Calculated properties

Q: What does optB86b-vdW+SOC give for Lu2TeH4 [R-3m]?
A: The calculated min. direct gap is 1.155 eV.

Task: estimate the r2SCAN+D4+SOC result for AgZn2InO4 [I-42m] (-2% uniaxial strain along [110]).
Answer: cell volume per atom 14 A^3/atom

Q: What does DFT-HSE06 give for Na6OTe2 [P-3m1]?
A: The cell volume per atom is 23 A^3/atom.

Q: What does vdW-DF3-opt2 give for PbIn2GeTe2 [Cm]?
A: The E_f is -0.1 eV/atom.

Q: What does DFT-HSE06 give for Na2KAsS4 [I-42m]?
A: The lattice parameter a is 7.145 Å, the c-axis length is 8.283 Å, the mass density is 2.264 g cm⁻³, the average nearest-neighbor distance is 2.475 Å and the average distance from Na to its 4 nearest neighbors is 2.764 Å.

Q: What does MACE-MPA-0 (machine-learned potential) give for Be4Se3O [Amm2]?
A: The cell volume per atom is 15 A^3/atom.

Task: estimate the DFT-PBEsol result for Sn2O3 [P2_1/c] (ε_biax = -2.25% in the (001) plane).
Answer: min. optical phonon freq. at Γ (imag. as negative) 63.24 cm⁻¹, average high-frequency dielectric constant 6.731 and mean long-wavelength refractive index 2.594

Q: What does TASK give for Al5P4Sb [Cm] (remark: doubtful)?
A: The electron effective mass is 0.32 m_0.

Q: What does DFT-r2SCAN give for normal spinel Mg2TiO4 [Fd-3m]?
A: The mean phonon thermal conductivity κph at a temperature of 300 K is 29.22 W/m-K and the direction-averaged lattice contribution to the thermal conductivity at 300 K with every element isotopically pure is 29.93 W/m-K.

Task: estimate the SevenNet-0 (machine-learned potential) result for InPd4Lu [F-43m] (using the LuCu4In cell parameters).
Answer: min. optical phonon freq. at Γ (imag. as negative) -78.01 cm⁻¹

Q: What does DFT-r2SCAN give for Ti2PdNiZn2In2 [P-4m2]?
A: The E_f is -0.3 eV/atom.

Q: What does r2SCAN+rVV10 give for AlCu2Ag [Pmm2]?
A: The E_f is -0.1 eV/atom.